DFT results

MACE-MPA-0 (machine-learned potential) predicts that ZrIrZnIn (F-43m) has a formation energy per atom of -0.4 eV atom⁻¹.
LDA predicts that CeHI2 (P63/mmc) has a formation energy per atom of -1.4 eV atom⁻¹.
r²SCAN gives Sn2Pb3Se2Te3 (R3m) (remark: without LO-TO splitting) a highest optical phonon frequency at Γ of 141 cm⁻¹.
SCAN+rVV10 gives LiAlSiO4 (I-4) a computed direct gap E_g,dir of 6.442 eV.